Simulation summary

crystal & space group & system & functional & remark & substitution energy [eV] \\
\hline
Mg$_{2}$RuPt$_{9}$ & P4/mmm & Co incorporated on the Ru sublattice, 1 of 4 replaced & PBEsol & doubtful & -0.58 \\
TiSnSe$_{4}$ & P$\bar{1}$ & In incorporated on the Sn sublattice, 1 of 4 replaced & r2SCAN+D3(BJ) & - & 0.10 \\
BaZn$_{2}$ & Imma & Sr incorporated on the Ba sublattice, 1 of 8 replaced & HSE06 & - & -0.02 \\
Sb$_{2}$Se$_{2}$Te & R3m & Ge incorporated on the Se sublattice (6-fold site), 1 of 14 replaced & r2SCAN+D3(BJ) & - & 1.93 \\
HfZrSe$_{2}$Te$_{2}$ & P3m1 & In incorporated on the Zr sublattice (site 1 of 2), 1 of 6 replaced & rev-vdW-DF2 & doubtful: it includes the strain energy of another functional's geometry & 3.06 \\
BaAu$_{2}$GaGe & Cmme & Cu incorporated on the Ga sublattice, 1 of 6 replaced & SG4 & doubtful: it includes the strain energy of another functional's geometry & 0.98 \\
Y$_{4}$AlS$_{3}$ & Cmmm & Ga incorporated on the Al sublattice, 1 of 4 replaced & PET-OMat-S (machine-learned potential) & - & -0.91 \\
BaSr$_{2}$O & Fd$\bar{3}$m & La incorporated on the Sr sublattice, 1 of 16 replaced & MACE-MPA-0 (machine-learned potential) & - & -0.28 \\
Ga4SnSb2Te & I-42m & As substituting for Te, 1 in 4 & PBEsol & - & 0.24 \\
silver gallium telluride (AgGaTe$_{2}$) & I$\bar{4}$2d & Li incorporated on the Ag sublattice, 1 of 8 replaced & HSE06 & doubtful: it includes the strain energy of another functional's geometry & -1.40 \\
niobium monosulfide (NbS) & P$\bar{3}$m1 & vanadium incorporated on the Nb sublattice, 1 of 18 replaced & r²SCAN & - & 0.32 \\
fergusonite lanthanum niobate & C2/c & P incorporated on the O sublattice (site 2 of 2), 1 of 16 replaced & PBEsol & - & 6.76 \\
δ′-dititanium nitride & - & Rh incorporated on the Ti sublattice, 1 of 20 replaced & optB88-vdW & doubtful: it includes the strain energy of another functional's geometry & 2.05 \\
MgCd$_{5}$ZnTe$_{7}$ & R3m & Cl incorporated on the Te sublattice (site 5 of 7), 1 of 21 replaced & vdW-DF-C09 & doubtful: it includes the strain energy of another functional's geometry & -0.11 \\
magnesium boron nitride (Mg$_{3}$BN$_{3}$) & P4/mmm & Ga incorporated on the B sublattice, 1 of 8 replaced & HSE06 & doubtful: it includes the strain energy of another functional's geometry & 3.47 \\
CoPdZn$_{6}$ & P4/mmm & Pt incorporated on the Pd sublattice, 1 of 4 replaced & PBEsol & doubtful: it relaxed to a cell whose proportions differ from the given one's by over 8% & -0.04 \\
In$_{2}$AlBSb$_{4}$ & Pmm2 & Be incorporated on the B sublattice, 1 of 4 replaced & r²SCAN & doubtful & -1.57 \\
Sc$_{10}$Sb$_{3}$Te$_{3}$ & P$\bar{6}$2m & In incorporated on the Sc sublattice (next to 3 Sb, 2 Sc and 3 Te), 1 of 20 replaced & r2SCAN+SOC & doubtful: it includes the strain energy of another functional's geometry & 1.64 \\
La$_{2}$ScPt$_{2}$ & P4/mbm & Zn incorporated on the Pt sublattice, 1 of 12 replaced & PBEsol & - & 1.91 \\
silicon dioxide (SiO$_{2}$) & P6$_{3}$22 & Cu incorporated on the Si sublattice, 1 of 12 replaced & MACE-MPA-0+D3(BJ) (machine-learned potential) & - & 10.19 \\
paramontroseite vanadium dioxide & Pnma & Rh incorporated on the vanadium sublattice, 1 of 8 replaced & r²SCAN & - & 4.70 \\
CuAl2-type iron digermanide & - & Pb incorporated on the Ge sublattice, 1 of 16 replaced & SevenNet-0 (machine-learned potential) & - & 0.53 \\
MgCu2SiS2Se2 & Fmm2 & Ga substituting for Si, 1 in 4 & PBEsol & - & 0.15 \\
LaYAgZn & F$\bar{4}$3m & Au incorporated on the Ag sublattice, 1 of 8 replaced & r²SCAN & - & -1.17 \\